Computed values

Formula & Symmetry & Case & Method & Result \\
\hline
Si-I & - & $\mathrm{N_{i}}$ defect, charge -1, C2 symmetry & HSE06 at r²SCAN's lattice & mean bond length d_N–Si from the defect N to its 2 nearest Si atoms (64-atom host supercell, 1×1×1 k-mesh) 1.644 angstrom \\
α-quartz SiO2 & P3221 & N on O's site next to S on O's site, charge 0, C1 symmetry & r²SCAN & average distance between the defect N atom and 2 neighboring Si atoms 1.683 angstrom; net spin magnetic moment 1 μ_B \\